DFT results

Calculations on the band of the rock of SiH3 bonded to Si (mixed with the antisymmetric Si-C stretch of C bonded to four Si; rock of SiH2 bonded to C and Si; the higher in wavenumber of 2 such; one mode per cell) at the reacting site after the step Si2H6(g) → Si2H5* + H* (at the two atoms of one dimer (bare Si and bare C)) on clean, 2×1-reconstructed (001) face of silicon (A_cell = 2.4 nm²) with rev-vdW-DF2 (remark: not checked against measurements; the product may have lower forms; less sure, as it couples to atoms that were held) yield an infrared intensity (per cell, field normal to the surface) of 0.0 km/mol.